Computed values

Compound & Space group & Theory & Volume [Å³ per atom] \\
\hline
TaNb$_2$Se$_6$H$_3$ & Cm & rev-vdW-DF2 & 17.1 \\